Simulation summary

With DFT (PBEsol), we obtain for monoclinic InFeAg₂O₄ (space group No. 12) an avg. NN distance at the Fe site (6 neighbors) of 2.050 Å.